{"compound": "Sb1 Zn2 Zr1", "space_group": "I-4m2", "method": "PET-MAD-S 1.6 (machine-learned potential)", "lowest ω_opt(Γ) (< 0 if imaginary) [cm^-1]": 58.33}
{"compound": "Ga2 Ir1 Sc1 (001)", "space_group": "P2_1/m", "system": "9.6 Å film", "method": "BEEF-vdW", "E_vac − E_F [eV]": 3.63}
{"compound": "Co4 P2 Zr1", "space_group": "P4_2/mnm", "method": "DFT-r2SCAN", "magnetization M [μ_B/atom]": 0.71}
{"compound": "orthorhombic WP (110)", "system": "4.2 Å film", "method": "DFT-PBEsol", "surface formation energy [J m⁻²]": 2.40}
{"compound": "Cu4 In1 Pd1", "space_group": "F-43m", "system": "tin replacing indium (Sn_In), 1 in 4", "method": "DFT-r2SCAN", "density of states within about 0.4 eV of the Fermi energy [states/eV per atom]": 0.349}
{"compound": "I1 Rh1 Se1", "space_group": "P2_1/m", "method": "HSE06+D3", "lattice constant b [angstrom]": 3.702, "lattice parameter c [angstrom]": 6.644, "crystal density [g/cm^3]": 6.638, "mean distance to the closest neighbouring atom [angstrom]": 2.514, "cell angle beta (conventional cell) [°]": 94.42, "average spacing between adjacent layers [angstrom]": 6.281}
{"compound": "C8 Ta5 Zr3", "space_group": "C2/m", "system": "neutral vacancy on the zirconium sublattice (V_Zr) (site 2 of 2), 48-atom cell", "method": "DFT-HSE06", "density of states within about 0.4 eV of the Fermi energy [states/eV per atom]": 0.212}
{"compound": "C1 Nb2 Se2", "space_group": "C2/m", "method": "r²SCAN+D3(BJ)", "cell parameter a [angstrom]": 5.753, "lattice constant b [angstrom]": 3.322, "lattice parameter c [angstrom]": 9.258, "crystal density [g/cm^3]": 6.827, "mean distance to the closest neighbouring atom [angstrom]": 2.391, "average nearest-neighbor distance around Nb (CN = 3) [angstrom]": 2.241}
{"compound": "Ge3Si", "space_group": "I-42d", "system": "(110) surface, 4.0 Å film, hydrogen-capped", "method": "HISS", "theoretical E_g^dir [eV]": 3.122}
{"compound": "Br4 O1 Rb1 V1", "space_group": "C2", "system": "neutral vacancy on the oxygen sublattice (v_O), 28-atom cell", "method": "r²SCAN+D3(BJ)-ATM", "net magnetic moment of the simulation cell (spin only) [Bohr magnetons]": 2}
{"compound": "In1 La2 Pd4 Si3", "space_group": "P-4m2", "system": "neutral interstitial hydrogen atom (H_i), 30-atom cell", "method": "DFT-r2SCAN", "maximum host-atom displacement [angstrom]": 0.136}
{"compound": "Hf1 S12 Sn2 Ti2 Zr1", "space_group": "P1", "method": "rev-vdW-DF2", "CBM effective mass [mₑ]": 0.70}
{"compound": "Au1 Br2 I3 K2", "space_group": "P-1", "method": "vdW-DF-cx", "remark": "doubtful: it includes the strain energy of another functional's geometry", "mixing enthalpy with respect to C2/m K2AuI5 and C2/m K2AuBr5 [meV per atom]": -6.148}
{"compound": "Ba1 Sr1 (10-10)", "space_group": "P-3m1", "system": "7.4 Å film", "method": "DFT-PBEsol", "remark": "doubtful", "density of states within about 0.2 eV of the Fermi energy [states/eV per atom]": 2.123}
{"compound": "Au2 Ni1 Zn1", "system": "film, in (110) orientation,, about 8 Å thick, with Ag for the outermost Au", "method": "DFT-PBEsol", "mean distance to the closest neighbouring atom [angstrom]": 2.499, "height difference Δz between the highest and lowest atoms [angstrom]": 6.174, "nearest-neighbour distance from a substitution site to the rest of the slab [angstrom]": 2.641}
{"compound": "antifluorite Be2C", "method": "DFT-PBEsol", "compression modulus [GPa]": 206}